Calculated properties

AuPdCa [Imma, no. 74] was studied in SevenNet-0 (machine-learned potential), where its shear modulus (Hill average) equals 23.57 GPa, its Young's modulus (Hill average) equals 65.35 GPa, its Poisson's ratio (Hill average) equals 0.386, its longitudinal speed of sound in a polycrystal equals 3.705 km/s, its transverse speed of sound in a polycrystal equals 1.595 km/s and its elastic Debye temperature equals 196.0 K. Within MACE-MPA-0 (machine-learned potential), rock-salt lanthanum monosulfide is found to have a shear modulus (Hill average) of 39.33 GPa, a Young's modulus (Hill average) of 101.6 GPa, an elastic constant C11 of 187.8 GPa, an elastic constant C12 of 28.07 GPa, an elastic constant C44 of 23.44 GPa and a Poisson's ratio (Hill average) of 0.292. Within EAM (force field), Pd3NiCo4 [R-3m, no. 166] is found to have a shear modulus (Hill average) of 59.12 GPa, a Young's modulus (Hill average) of 159.4 GPa, an elastic constant C11 of 273.6 GPa, an elastic constant C12 of 134.1 GPa, an elastic constant C13 of 116.0 GPa and an elastic constant C33 of 291.5 GPa. Within MACE-MPA-0 (machine-learned potential), PdIr5 [P4/mmm, no. 123] is found to have a shear modulus (Hill average) of 172.2 GPa, a Young's modulus (Hill average) of 442.7 GPa, an elastic constant C11 of 631.4 GPa, an elastic constant C12 of 200.4 GPa, an elastic constant C13 of 241.2 GPa and an elastic constant C33 of 483.7 GPa. Bi2PdZr6 [P-62m, no. 189] was studied in SevenNet-0 (machine-learned potential), where its shear modulus (Hill average) equals 11.63 GPa, its Young's modulus (Hill average) equals 33.53 GPa, its elastic constant C11 equals 109.4 GPa, its elastic constant C12 equals 93.98 GPa, its elastic constant C13 equals 84.71 GPa and its elastic constant C33 equals 114.8 GPa. Within PET-OMat-S (machine-learned potential), Ni2Sc3Mg [P4/mmm, no. 123] is found to have a shear modulus (Hill average) of 35.07 GPa, a Young's modulus (Hill average) of 90.34 GPa, an elastic constant C11 of 131.2 GPa, an elastic constant C12 of 50.33 GPa, an elastic constant C13 of 53.80 GPa and an elastic constant C33 of 79.62 GPa. Ga2Cu4NbSc [P4/mmm, no. 123] was studied in MACE-MPA-0 (machine-learned potential), where its shear modulus (Hill average) equals 36.75 GPa, its Young's modulus (Hill average) equals 98.41 GPa, its elastic constant C11 equals 167.2 GPa, its elastic constant C12 equals 43.05 GPa, its elastic constant C13 equals 94.61 GPa and its elastic constant C33 equals 118.1 GPa. Within MACE-MPA-0 (machine-learned potential), Al4Co3Ag [P4/mmm, no. 123] is found to have a shear modulus (Hill average) of 70.02 GPa, a Young's modulus (Hill average) of 182.8 GPa, an elastic constant C11 of 264.5 GPa, an elastic constant C12 of 105.4 GPa, an elastic constant C13 of 126.9 GPa and an elastic constant C33 of 177.7 GPa. Within PBEsol, Cd4HgZnSe6 [P3m1] is found to have a shear modulus (Hill average) of 15.83 GPa, a Young's modulus (Hill average) of 43.24 GPa, an elastic constant C11 of 74.20 GPa, an elastic constant C12 of 44.49 GPa, an elastic constant C13 of 38.72 GPa and an elastic constant C33 of 91.33 GPa. Within PET-OMat-S (machine-learned potential), In2Sc6N [Fm-3m, no. 225] is found to have a shear modulus (Hill average) of 52.24 GPa, a Young's modulus (Hill average) of 127.4 GPa, an elastic constant C11 of 131.3 GPa, an elastic constant C12 of 47.78 GPa, an elastic constant C44 of 60.66 GPa and a Poisson's ratio (Hill average) of 0.219. Within PBEsol, Au5MnSb [P4/mmm, no. 123] is found to have a shear modulus (Hill average) of 26.27 GPa, a Young's modulus (Hill average) of 73.54 GPa, an elastic constant C11 of 144.2 GPa, an elastic constant C12 of 115.7 GPa, an elastic constant C13 of 108.0 GPa and an elastic constant C33 of 148.5 GPa. Zr2NiSi3 [Fmmm] was studied in MACE-MPA-0 (machine-learned potential), where its shear modulus (Hill average) equals 88.21 GPa, its Young's modulus (Hill average) equals 218.7 GPa, its Poisson's ratio (Hill average) equals 0.240, its longitudinal speed of sound in a polycrystal equals 6.760 km/s, its transverse speed of sound in a polycrystal equals 3.955 km/s and its elastic Debye temperature equals 518.5 K. Within r²SCAN, CdSiO3 (cadmium metasilicate) [R-3c, no. 167] is found to have a shear modulus (Hill average) of 129.2 GPa, a Young's modulus (Hill average) of 332.1 GPa, a Poisson's ratio (Hill average) of 0.285, a longitudinal speed of sound in a polycrystal of 7.958 km/s, a transverse speed of sound in a polycrystal of 4.363 km/s and an elastic Debye temperature of 690.6 K. Within PET-OMat-S (machine-learned potential), Ag3Zn3La2Sr [P-62m, no. 189] is found to have a shear modulus (Hill average) of 14.03 GPa, a Young's modulus (Hill average) of 38.11 GPa, an elastic constant C11 of 82.11 GPa, an elastic constant C12 of 49.44 GPa, an elastic constant C13 of 36.19 GPa and an elastic constant C33 of 40.43 GPa. Mo4V5 [P-3m1, no. 164] (using the Nb5Mo4 cell parameters) was studied in PET-OMat-S (machine-learned potential), where its shear modulus (Hill average) equals 23.69 GPa, its Young's modulus (Hill average) equals 65.40 GPa, its elastic constant C11 equals 119.2 GPa, its elastic constant C12 equals 63.83 GPa, its elastic constant C13 equals 85.53 GPa and its elastic constant C33 equals 117.8 GPa. HgCdZnSe3 [Imm2] was studied in PET-OMAD-S (machine-learned potential), where its shear modulus (Hill average) equals 18.25 GPa, its Young's modulus (Hill average) equals 49.23 GPa, its Poisson's ratio (Hill average) equals 0.349, its longitudinal speed of sound in a polycrystal equals 3.484 km/s, its transverse speed of sound in a polycrystal equals 1.679 km/s and its elastic Debye temperature equals 188.9 K.